Q: What does PBEsol give for CsRbV2As4 [F-43m]?
A: The enthalpy of formation is -0.18 eV/atom.